Relaxed structures from a DFT study of interstitial H at the As core of the 90° Shockley partial in AlAs (F-43m)

They can include metastable forms and reference structures, such as a clean host or a free molecule. Learned potentials proposed many of the starting structures, and made any amorphous part.

The defect in the dipole's cell (Al288As288H, charge +3), relaxed in r2SCAN:
577
Lattice="19.6482 -19.728 0.0167 22.0094 19.728 -0.0284 0 0 16.0645" pbc="T T T"
Al 22.745 -16.021 0.017
As 22.639 -13.562 0.008
As 10.99 -10.267 0.019
As 27.227 -6.999 0.001
Al 29.538 -6.22 0.021
Al 8.617 -6.13 0.016
As 29.601 -3.751 0.018
As 36.284 -3.792 -0.005
As 8.536 -3.664 0.018
Al 3.824 -2.868 0.013
Al 1.121 0.416 0.015
As 21.182 2.875 -0.01
Al 23.512 3.719 -0.012
Al 16.675 3.754 -0.006
As 30.648 6.13 0.033
As 16.74 6.192 0.003
As 23.63 6.174 -0.003
Al 19.044 7.001 -0.002
Al 25.958 6.993 0.001
As 12.157 9.434 -0.01
As 19.064 9.452 0.005
As 26 9.455 0
Al 14.46 10.226 0.028
Al 21.366 10.282 -0.004
Al 28.325 10.28 0.011
As 21.328 12.741 -0.008
As 28.307 12.748 -0.005
Al 16.725 13.485 -0.002
Al 23.635 13.565 -0.011
As 23.523 16.024 -0.023
Al 18.898 16.82 -0.022
As 3.461 -0.42 0.08
Al 7.994 0.43 0.063
As 14.433 12.671 0.075
Al 31.918 -3.024 0.235
Al 14.066 0.637 0.16
As 32.475 -0.604 0.754
Al 11.521 0.648 1.528
As 34.779 -0.615 1.755
As 12.252 -3.605 1.868
As 28.75 -0.529 1.937
Al 24.354 0.426 1.93
As 10.961 2.983 1.936
As 17.002 -16.846 2.012
Al 19.318 -16.014 2.02
As 19.185 -13.559 2.016
As 26.067 -13.522 1.994
Al 14.535 -12.718 2.017
Al 21.496 -12.737 2.016
As 14.491 -10.254 2.012
As 21.453 -10.28 2.01
As 28.337 -10.268 1.997
Al 23.757 -9.453 2.011
Al 30.651 -9.517 2.009
Al 9.823 -9.412 2.033
Al 16.833 -9.441 2.014
As 30.643 -7.085 2.016
As 16.862 -6.974 2.015
As 23.779 -6.998 2.006
As 9.839 -6.92 2.022
Al 19.2 -6.164 2.01
Al 26.086 -6.201 2.005
Al 12.188 -6.094 1.955
As 5.043 -3.671 2.028
As 19.327 -3.7 2.011
As 26.163 -3.742 1.998
Al 35.154 -3.054 2.022
Al 28.466 -2.984 2.015
Al 14.678 -2.855 1.975
Al 21.666 -2.864 1.999
As 15.186 -0.428 2.042
As 22.003 -0.412 1.978
Al 17.503 0.423 1.999
Al 39.351 0.427 1.973
As 4.237 2.867 2.003
As 17.749 2.873 2.001
As 24.673 2.876 1.989
Al 20.062 3.711 2
Al 27.031 3.688 2.001
Al 6.489 3.764 1.972
Al 13.235 3.827 1.998
Al 34.711 3.8 1.983
As 13.295 6.249 2.005
As 20.171 6.166 2.005
As 27.132 6.151 2.008
As 34.171 6.163 1.998
Al 8.707 7.026 1.958
Al 15.607 6.999 2.014
Al 22.483 7.003 2.005
As 15.614 9.438 2.031
As 29.511 9.443 2.021
As 22.521 9.463 2.006
Al 17.912 10.258 2.014
Al 24.838 10.291 2.007
As 17.873 12.711 2.016
As 24.815 12.755 2
Al 20.165 13.545 2.002
Al 27.135 13.591 2.005
As 20.051 16.004 1.988
Al 22.339 16.846 1.985
As 22.02 19.303 1.992
Al 32.934 -6.308 2.124
Al 7.365 -2.798 2.058
Al 4.667 0.426 2.058
H 32.886 2.736 2.132
Al 29.472 6.962 2.051
As 7.063 -0.345 2.182
As 31.334 2.68 2.157
As 32.891 -3.868 2.272
Al 30.97 0.247 2.491
As 11.816 -0.422 3.733
Al 11.18 -2.81 3.932
As 38.14 -0.427 3.92
Al 27.665 0.397 3.916
Al 35.767 0.393 3.88
As 20.461 -16.855 4.028
Al 22.759 -16.024 4.033
As 15.695 -13.562 4.025
As 22.637 -13.57 4.024
Al 18.027 -12.736 4.024
Al 24.93 -12.739 4.019
As 10.992 -10.278 4.034
As 17.987 -10.276 4.02
As 24.885 -10.291 4.016
Al 20.31 -9.457 4.019
Al 27.185 -9.494 4.01
Al 13.321 -9.41 4.019
As 27.18 -7.057 4.015
As 20.342 -6.996 4.014
As 13.34 -6.922 3.994
Al 29.495 -6.351 4.025
Al 22.657 -6.167 4.013
Al 15.699 -6.135 4.02
Al 8.681 -6.029 4.034
As 29.479 -3.932 4.011
As 36.292 -3.771 4.049
As 15.797 -3.66 4.023
As 22.773 -3.707 4.008
As 8.711 -3.508 4.039
Al 3.807 -2.874 4.027
Al 18.183 -2.865 4.014
Al 25.089 -2.887 4.006
As 3.488 -0.419 4.033
As 18.535 -0.416 4.045
As 25.366 -0.428 3.978
Al 1.156 0.421 4.008
Al 14.085 0.429 4.041
Al 20.892 0.424 4.009
As 28.162 2.83 4.042
As 35.506 2.849 4.049
As 14.327 2.883 3.973
As 21.188 2.875 4.006
As 7.561 3.011 4.006
Al 16.629 3.706 4.005
Al 23.52 3.713 4.001
Al 37.864 3.708 4.004
Al 9.84 3.819 3.977
As 16.723 6.157 4.018
As 23.64 6.175 4.009
As 9.855 6.251 3.962
Al 12.151 7.035 4.008
Al 19.028 6.982 4.013
Al 25.968 7.003 4.015
As 19.056 9.435 4.017
As 12.151 9.464 4.017
As 26.019 9.473 4.012
Al 14.467 10.213 4.046
Al 21.358 10.272 4.014
Al 28.348 10.315 4.022
As 21.322 12.731 4.01
As 28.36 12.801 4.008
Al 16.727 13.498 4.033
Al 23.628 13.558 4.006
As 23.512 16.017 3.995
Al 18.894 16.843 3.986
As 30.645 6.115 4.086
Al 32.99 6.966 4.051
As 14.451 12.647 4.09
Al 31.694 -3.073 4.282
Al 8.044 0.617 4.284
Al 30.537 3.651 4.264
As 31.161 -0.66 4.831
Al 10.368 0.641 5.38
As 28.847 -0.636 5.79
As 34.809 -0.476 5.92
Al 39.324 0.414 5.942
As 10.976 2.96 5.94
As 16.989 -16.858 6.041
Al 19.308 -16.023 6.037
As 19.176 -13.566 6.035
As 26.067 -13.521 6.042
Al 14.531 -12.72 6.036
Al 21.489 -12.744 6.033
As 14.498 -10.255 6.02
As 21.447 -10.286 6.029
As 28.339 -10.268 6.02
Al 23.751 -9.46 6.022
Al 30.648 -9.498 6.045
Al 9.825 -9.412 6.045
Al 16.833 -9.442 6.026
As 16.867 -6.979 6.016
As 23.77 -7.007 6.023
As 9.841 -6.92 6.038
Al 19.204 -6.166 6.021
Al 26.078 -6.221 6.024
Al 12.188 -6.088 6.021
As 26.143 -3.769 6.022
As 5.018 -3.704 6.027
As 19.33 -3.705 6.014
As 12.248 -3.595 6.02
Al 28.451 -3.058 6.01
Al 21.668 -2.869 6.017
Al 35.13 -2.948 6.036
Al 7.328 -2.824 6.034
As 22 -0.418 6.016
Al 24.323 0.438 6.004
As 4.229 2.873 6.034
As 17.732 2.868 6.017
As 24.65 2.885 6.02
Al 20.054 3.703 6.015
Al 26.995 3.707 6.033
Al 6.49 3.764 6.039
Al 13.248 3.766 5.965
As 13.291 6.203 6
As 20.167 6.16 6.02
As 27.125 6.168 6.028
As 34.208 6.17 6.036
Al 8.711 7.021 5.985
Al 15.597 6.987 6.026
Al 22.481 6.994 6.018
As 22.518 9.453 6.02
As 29.507 9.464 6.037
Al 17.912 10.243 6.026
Al 24.834 10.278 6.02
As 17.882 12.693 6.029
As 24.805 12.739 6.013
Al 20.165 13.552 6.016
Al 27.124 13.567 6.011
As 20.049 16.016 5.999
Al 22.34 16.853 6.001
As 22.027 19.313 5.978
As 30.643 -7.063 6.054
Al 32.947 -6.306 6.113
Al 14.656 -2.835 6.054
As 6.805 -0.415 6.142
As 15.001 -0.378 6.147
Al 4.514 0.417 6.086
Al 17.394 0.425 6.057
Al 34.274 3.718 6.067
Al 29.464 6.991 6.073
As 15.612 9.428 6.052
As 32.915 -3.866 6.205
As 31.95 2.83 6.184
Al 32.592 0.443 6.486
As 10.356 -0.393 7.699
Al 10.862 -2.818 7.947
As 25.537 -0.419 7.949
Al 27.919 0.417 7.92
Al 35.97 0.393 7.887
Al 9.873 3.797 7.945
As 20.45 -16.857 8.047
As 15.69 -13.56 8.044
As 22.639 -13.562 8.042
Al 18.018 -12.734 8.044
Al 24.923 -12.696 8.035
As 17.982 -10.272 8.038
As 24.899 -10.249 8.033
Al 20.306 -9.453 8.037
Al 27.207 -9.451 8.026
Al 13.326 -9.439 8.033
As 13.367 -6.965 8.008
As 20.34 -6.99 8.033
As 27.228 -6.998 8.034
Al 15.717 -6.163 8.029
Al 22.659 -6.163 8.032
Al 8.617 -6.129 8.048
As 36.282 -3.793 8.025
As 8.536 -3.663 8.05
As 15.845 -3.701 8.023
As 22.784 -3.698 8.027
Al 3.822 -2.867 8.046
Al 18.208 -2.88 8.027
Al 25.106 -2.868 8.023
As 18.56 -0.433 8.019
As 38.275 -0.435 7.977
Al 20.884 0.426 8.013
As 35.48 2.83 8.037
As 7.638 2.887 8.02
As 21.18 2.876 8.025
As 28.231 2.857 8.002
As 14.351 3.032 8.016
Al 23.509 3.719 8.028
Al 37.811 3.709 8.021
Al 16.674 3.754 8.026
As 9.857 6.228 7.987
As 16.74 6.193 8.035
As 23.63 6.175 8.03
Al 12.159 7.001 8.011
Al 19.043 7.002 8.03
Al 25.959 6.993 8.038
Al 32.984 6.973 8.045
As 12.158 9.433 8.023
As 19.063 9.452 8.038
As 26 9.455 8.033
Al 21.366 10.283 8.028
Al 28.325 10.282 8.046
As 21.327 12.742 8.025
As 28.306 12.749 8.028
Al 16.725 13.485 8.03
Al 23.635 13.566 8.022
As 23.522 16.025 8.011
Al 18.892 16.827 8.011
Al 22.744 -16.021 8.051
As 10.989 -10.27 8.055
Al 29.537 -6.218 8.055
As 29.603 -3.751 8.051
As 3.459 -0.42 8.113
Al 1.118 0.416 8.052
Al 7.994 0.43 8.096
Al 30.623 3.635 8.142
As 30.648 6.115 8.071
Al 14.461 10.223 8.061
As 14.434 12.666 8.11
Al 14.065 0.638 8.192
Al 31.92 -3.026 8.266
As 32.476 -0.614 8.776
Al 11.522 0.648 9.561
As 34.78 -0.617 9.782
As 12.252 -3.605 9.9
As 16.988 -16.847 10.044
As 19.183 -13.559 10.048
As 26.069 -13.521 10.026
Al 21.494 -12.736 10.048
As 14.48 -10.284 10.045
As 21.455 -10.278 10.042
As 28.338 -10.267 10.03
Al 16.818 -9.455 10.047
Al 30.652 -9.517 10.042
Al 23.76 -9.448 10.043
As 30.644 -7.085 10.048
As 16.858 -6.984 10.048
As 23.788 -6.991 10.039
Al 19.196 -6.168 10.042
Al 26.096 -6.185 10.037
Al 12.188 -6.093 9.988
As 19.327 -3.703 10.043
As 26.191 -3.722 10.031
Al 14.677 -2.855 10.008
Al 21.667 -2.865 10.032
Al 28.497 -2.938 10.048
As 28.84 -0.476 9.974
As 22.006 -0.413 10.012
Al 17.5 0.424 10.032
Al 24.358 0.429 9.964
Al 39.335 0.429 10.005
As 4.241 2.867 10.034
As 17.746 2.874 10.033
As 24.682 2.878 10.021
As 10.962 2.983 9.969
Al 34.199 3.586 10.047
Al 20.058 3.712 10.032
Al 27.049 3.683 10.032
Al 6.492 3.764 10.004
Al 13.235 3.827 10.03
As 27.134 6.15 10.04
As 34.153 6.08 10.033
As 13.295 6.249 10.038
As 20.171 6.167 10.038
Al 8.708 7.026 9.991
Al 15.607 6.999 10.047
Al 22.482 7.005 10.037
As 22.521 9.464 10.038
Al 17.911 10.259 10.047
Al 24.837 10.292 10.039
As 17.871 12.712 10.049
As 24.815 12.756 10.032
Al 20.163 13.548 10.034
Al 27.135 13.592 10.037
As 20.046 16.008 10.02
Al 22.335 16.848 10.017
As 22.009 19.304 10.025
Al 19.304 -16.015 10.052
Al 14.485 -12.764 10.051
Al 9.823 -9.408 10.065
As 9.838 -6.917 10.054
As 5.043 -3.671 10.06
Al 35.152 -3.05 10.051
Al 7.365 -2.798 10.09
As 15.184 -0.427 10.074
Al 4.668 0.426 10.09
Al 29.477 6.962 10.081
As 15.615 9.438 10.065
As 29.512 9.445 10.053
Al 32.935 -6.308 10.157
As 7.063 -0.344 10.215
As 31.764 2.779 10.185
As 32.892 -3.87 10.302
Al 31.071 0.409 10.505
As 11.816 -0.422 11.765
Al 27.689 0.414 11.927
Al 35.745 0.414 11.919
Al 24.931 -12.737 12.05
As 24.887 -10.288 12.048
Al 20.308 -9.457 12.049
Al 27.187 -9.489 12.041
Al 13.319 -9.414 12.043
As 27.184 -7.051 12.046
As 20.344 -6.996 12.046
As 13.34 -6.924 12.025
Al 22.659 -6.165 12.044
Al 15.698 -6.136 12.05
As 29.488 -3.921 12.039
As 22.781 -3.704 12.038
Al 18.182 -2.866 12.045
Al 25.099 -2.881 12.034
Al 11.179 -2.809 11.964
As 25.387 -0.423 12.004
As 38.123 -0.425 11.953
Al 1.155 0.421 12.036
Al 20.891 0.425 12.038
As 14.326 2.883 12.006
As 21.186 2.875 12.036
As 35.46 2.858 12.032
As 7.562 3.011 12.039
Al 16.628 3.707 12.038
Al 23.517 3.714 12.026
Al 37.808 3.702 12.012
Al 9.841 3.819 12.009
As 23.64 6.176 12.039
As 9.856 6.251 11.994
Al 12.152 7.035 12.041
Al 19.028 6.983 12.045
Al 25.969 7.004 12.042
Al 32.987 6.963 12.039
As 19.056 9.436 12.05
As 12.151 9.464 12.049
As 26.019 9.474 12.043
Al 21.358 10.273 12.046
As 21.322 12.732 12.041
As 28.359 12.803 12.039
Al 23.628 13.559 12.037
As 23.511 16.018 12.026
Al 18.888 16.848 12.019
As 20.465 -16.855 12.051
Al 22.761 -16.023 12.061
As 15.688 -13.567 12.051
As 22.639 -13.569 12.055
Al 18.017 -12.74 12.053
As 10.991 -10.278 12.064
As 17.985 -10.279 12.05
Al 29.499 -6.341 12.055
Al 8.681 -6.027 12.066
As 36.287 -3.769 12.082
As 15.797 -3.661 12.054
As 8.71 -3.507 12.071
Al 3.806 -2.874 12.059
As 3.487 -0.419 12.064
As 18.534 -0.416 12.076
Al 14.085 0.429 12.074
As 28.203 2.838 12.062
As 30.645 6.11 12.112
As 16.723 6.157 12.051
Al 14.467 10.215 12.079
Al 28.348 10.318 12.05
As 14.451 12.649 12.125
Al 16.725 13.5 12.065
Al 30.611 3.631 12.169
Al 31.699 -3.048 12.303
Al 8.044 0.617 12.316
As 31.178 -0.627 12.834
Al 10.368 0.642 13.413
As 28.864 -0.626 13.806
As 16.998 -16.857 14.032
As 14.498 -10.253 14.048
As 16.868 -6.978 14.047
As 19.331 -3.705 14.043
Al 28.46 -3.048 14.036
Al 21.669 -2.868 14.045
As 34.808 -0.474 13.967
As 22.002 -0.418 14.043
Al 24.325 0.439 14.023
Al 39.324 0.413 13.964
As 17.732 2.868 14.049
As 24.65 2.886 14.041
As 10.976 2.96 13.973
Al 20.055 3.703 14.045
Al 26.995 3.708 14.029
Al 13.248 3.766 13.998
As 13.291 6.203 14.033
As 34.209 6.17 14.043
Al 8.712 7.022 14.016
Al 22.481 6.994 14.048
As 24.805 12.739 14.044
Al 20.165 13.552 14.047
Al 27.124 13.567 14.043
As 20.049 16.015 14.028
Al 22.34 16.853 14.032
As 22.028 19.313 14.008
Al 19.314 -16.022 14.056
As 19.179 -13.565 14.062
As 26.067 -13.52 14.074
Al 14.532 -12.719 14.056
Al 21.491 -12.742 14.063
As 21.449 -10.284 14.059
As 28.339 -10.266 14.051
Al 23.753 -9.458 14.053
Al 30.648 -9.496 14.076
Al 9.825 -9.41 14.069
Al 16.834 -9.441 14.055
As 30.643 -7.06 14.084
As 23.773 -7.004 14.054
As 9.841 -6.919 14.07
Al 32.944 -6.297 14.144
Al 19.204 -6.165 14.051
Al 26.082 -6.216 14.055
Al 12.188 -6.087 14.05
As 26.151 -3.763 14.051
As 5.018 -3.704 14.059
As 12.248 -3.594 14.052
Al 35.129 -2.947 14.072
Al 7.328 -2.824 14.066
Al 14.656 -2.834 14.085
Al 4.514 0.417 14.117
Al 17.394 0.425 14.088
As 4.229 2.873 14.064
Al 34.277 3.718 14.054
Al 6.49 3.764 14.07
As 20.167 6.16 14.052
As 27.123 6.168 14.057
Al 15.597 6.987 14.059
Al 29.462 6.993 14.086
As 15.612 9.428 14.084
As 22.518 9.453 14.052
As 29.506 9.466 14.066
Al 17.912 10.244 14.059
Al 24.835 10.278 14.05
As 17.881 12.694 14.061
As 32.909 -3.853 14.233
As 6.805 -0.415 14.173
As 15.001 -0.378 14.179
As 31.954 2.831 14.195
Al 32.586 0.446 14.519
As 10.355 -0.394 15.731
Al 27.908 0.407 15.927
Al 35.992 0.364 15.926
As 13.367 -6.961 16.039
Al 25.101 -2.871 16.049
Al 10.862 -2.818 15.979
As 18.562 -0.433 16.05
As 25.526 -0.42 15.974
As 38.295 -0.44 16.01
Al 20.886 0.426 16.041
As 35.555 2.825 15.998
As 28.189 2.854 16.021
As 14.352 3.032 16.048
Al 30.55 3.666 16.049
Al 37.886 3.72 16.022
Al 9.872 3.797 15.978
As 9.856 6.229 16.019
Al 12.159 7.002 16.043
Al 32.989 6.98 16.03
As 20.449 -16.857 16.073
As 15.702 -13.551 16.069
Al 18.032 -12.726 16.072
Al 24.923 -12.696 16.066
As 17.987 -10.265 16.068
As 24.899 -10.249 16.064
Al 27.207 -9.451 16.058
Al 13.329 -9.434 16.057
Al 20.311 -9.45 16.067
As 20.34 -6.987 16.064
Al 15.719 -6.161 16.059
Al 22.659 -6.163 16.062
As 15.846 -3.699 16.054
As 22.78 -3.698 16.057
Al 18.209 -2.879 16.057
As 7.637 2.887 16.053
